Compound, Space group, Case, Functional, Remark, Result
titanium zirconium tin carbide (TiZrSnC), "P63mc, hexagonal", -, PBEsol, -, computed energy band gap 0.00 eV
PSi, "R3m, rhombohedral", -, HSE06+D3(BJ), doubtful: it includes the strain energy of another functional's geometry, relative energy vs. the R-3m polymorph 0.85 meV/atom
CaCl2I2Rb2, "I4/mmm, tetragonal", -, r2SCAN, -, electron band mass 0.35 m₀
α-CdSO4, Pmn21, at 8 GPa, M06-SX, -, computed energy band gap 6.33 eV
Mo2AlNi, Cmmm, -, LDA, -, ⟨vF⟩ 3.254 10⁵ m/s; largest on-site spin moment 0.000 μB
Ta-Nb-Mo compound TaNb4Mo, "Cmmm, orthorhombic", +1% [100] uniaxial strain, PBEsol, without LO-TO splitting, highest phonon wavenumber at q = 0 (without LO–TO splitting) 233 1/cm
Ca-Pt-Pd compound Ca2PtPd, "Fm-3m, cubic", -, LDA, -, density of states within about 0.2 eV of the Fermi energy 0.237 states/eV per atom
GeS2Se6Sn3, "P3m1, trigonal", +1.2% [1-100] uniaxial strain, SevenNet-0+D3(BJ) (machine-learned potential), without LO-TO splitting, highest phonon wavenumber at q = 0 (without LO–TO splitting) 275 1/cm
Ba-Sr-Zn-In compound BaSr3Zn4In4, "Pm, monoclinic", -, r2SCAN, -, formation energy -0.43 eV per atom
Al2AsGaInSb3, "Cm, monoclinic", -, PBEsol, -, formation energy -0.14 eV per atom
Cd2Fe3Si, R-3m, +0.8% biaxial strain in the (0001) plane, PBEsol, -, total magnetic moment per atom 0.97 μB/atom
Hf-Au-Al compound HfAuAl, "F-43m, cubic", -, mTASK, -, electron band mass 0.39 m₀
Pt-Pd-Tl-Cd compound Pt3Pd6Tl2Cd, "C2/m, monoclinic", -, PBEsol, -, density of states within about 0.4 eV of the Fermi energy 0.831 states/eV per atom; Voigt–Reuss–Hill shear modulus 42.85 GPa; Hill-averaged Young's modulus 119.2 GPa; highest zone-center phonon frequency of the computed cell 193.3 1/cm; Hill-averaged Poisson ratio 0.391; aggregate compressional wave velocity VP 3.983 km/s
Ag3As2O8Sc, "C2/m, monoclinic", +3% [010] uniaxial strain, PBEsol, without LO-TO splitting, highest phonon wavenumber at q = 0 (without LO–TO splitting) 812 1/cm
calcium silver copper silicide (CaAgCuSi2), "I-4m2, tetragonal", -, HSE06, -, V/N 17.8 Å3/atom
Ba-Pt-Ga compound BaPt4Ga, "F-43m, cubic", -, SCAN+rVV10, -, formation energy -0.52 eV per atom